DFT results

hydroxylated α-cristobalite SiO2(101) (single silanols, 4.9 OH/nm²), gain peak (mostly the umbrella of CH3 bonded to In) in the infrared difference spectrum (after less before, reacting groups only, field normal to the surface, 20 cm-1 line width) of the step O-SiMe3* + InMe3 → O-InMe2* + SiMe4 (earlier: SiMe3(NMe2) binds at O-H and loses NMe2 as HNMe2), 1.6 nm² cell | r²SCAN+rVV10 (remark: such values missed their lab check in r2SCAN+rVV10; the product may have lower forms) | harmonic wavenumber: 1191 cm-1
amorphous InGaZnO4 surface carrying 6.9 × 10¹⁴ OH/cm², band of the O-H stretch of hydrogen-bonded OH bonded to Hf and In (one mode per cell) at the reacting site before the step O-H* + O-HfCl3* → (O)2HfCl2* + HCl (earlier: HfCl4 binds at O-H and loses Cl as HCl), 1.2 nm² cell | rev-vdW-DF2 (remark: such values missed their lab check in r2SCAN+rVV10; one small patch, and a learned potential made the glass) | harmonic wavenumber: 2900 cm-1